Simulation summary

1. InOCl (indium oxychloride) in Pmmn, #59, 2D slab, layer count 2: PBE+D3(BJ) mean nearest-neighbor separation 2.279 Å, thickness t measured between outermost atomic centres 13.77 Å, average layer-to-layer distance 8.111 Å
2. GaLiNaH2 in I4mm, #107: PET-OMat-S (machine-learned potential) bulk modulus B 30 GPa